Computed values

Compound; Symmetry; System; Functional; Remark; Volume [Å³/atom]
Ni6AgAu; P4/mmm, #123; ferromagnetic order; HSE; doubtful: the cell isn't fully relaxed; 13.3
K2AlGaSe4; P1, #1; -; HSE; -; 31.1